DFT results

| Crystal | Space group | Theory | Result |
|---|---|---|---|
| InAgPt₂ | P4/mmm | DFT-r2SCAN | worst-axis ρ0λ 21.4 ×10⁻¹⁶ Ω m² |
| W3MoCr4 | P4/mmm | DFT-r2SCAN | worst-axis ρ0λ 11.1 ×10⁻¹⁶ Ω m²; transport spin polarization -18 % |
| AlPtYb | Pnma | DFT-r2SCAN | worst-axis ρ0λ 37.2 ×10⁻¹⁶ Ω m² |
| Pt₂Zr₂Ca | I4/mmm | DFT-r2SCAN | worst-axis ρ0λ 27.7 ×10⁻¹⁶ Ω m² |
| Ta₂TiB₆ | P6/mmm | DFT-r2SCAN | worst-axis ρ0λ 8.17 ×10⁻¹⁶ Ω m² |
| Ca2Pt3AuSi4 | P-4m2 | DFT-r2SCAN | worst-axis ρ0λ 48.4 ×10⁻¹⁶ Ω m² |
| NiLaSb₂ | I4/mmm | DFT-r2SCAN | worst-axis ρ0λ 55.7 ×10⁻¹⁶ Ω m² |
| PtSr₃I₃ | P2₁/m | r2SCAN+rVV10 | worst-axis ρ0λ 433 ×10⁻¹⁶ Ω m²; transport spin polarization 7 % |
| Au2GaAl3 | P-4m2 | DFT-r2SCAN | worst-axis ρ0λ 12.0 ×10⁻¹⁶ Ω m² |
| SRO | R3̄c | DFT-r2SCAN | worst-axis ρ0λ 25.1 ×10⁻¹⁶ Ω m²; transport spin polarization -100 % |
| VPt2Au | P4/mmm | DFT-r2SCAN | worst-axis ρ0λ 17.7 ×10⁻¹⁶ Ω m² |
| Au₆MgGe | I4/mmm | DFT-r2SCAN | worst-axis ρ0λ 13.9 ×10⁻¹⁶ Ω m² |
| Co₂CaAsN | Cmcm | DFT-r2SCAN | worst-axis ρ0λ 33.1 ×10⁻¹⁶ Ω m² |
| La2SnSi2 | Cmmm | DFT-r2SCAN | worst-axis ρ0λ 23.9 ×10⁻¹⁶ Ω m² |
| Co₂ScAs₂ | P4/nmm | DFT-r2SCAN | worst-axis ρ0λ 26.4 ×10⁻¹⁶ Ω m²; transport spin polarization 22 % |
| Cr₅V₆Si | Immm | DFT-r2SCAN | worst-axis ρ0λ 14.8 ×10⁻¹⁶ Ω m²; transport spin polarization -34 % |
| InAu₂Sb | Amm2 | DFT-r2SCAN | worst-axis ρ0λ 13.7 ×10⁻¹⁶ Ω m² |
| Au₉Ag₂Pt | P4/mmm | DFT-r2SCAN | worst-axis ρ0λ 13.4 ×10⁻¹⁶ Ω m² |
| PdLaSi | P2₁/c | DFT-r2SCAN | worst-axis ρ0λ 86.4 ×10⁻¹⁶ Ω m² |
| Pt₂CrSi₃ | Pmc2₁ | DFT-r2SCAN | worst-axis ρ0λ 74.4 ×10⁻¹⁶ Ω m² |
| Ga₃NiSr₂Ge₄ | P4̄m2 | DFT-r2SCAN | worst-axis ρ0λ 121 ×10⁻¹⁶ Ω m² |
| Ga₂Ni₈Si | C2/m | DFT-r2SCAN | worst-axis ρ0λ 9.96 ×10⁻¹⁶ Ω m² |
| Ni₃Fe₅ | Fmmm | DFT-r2SCAN | worst-axis ρ0λ 9.82 ×10⁻¹⁶ Ω m²; transport spin polarization 73 % |
| Pt₄Pd₂Ca₂P | I4/mmm | DFT-r2SCAN | worst-axis ρ0λ 23.8 ×10⁻¹⁶ Ω m² |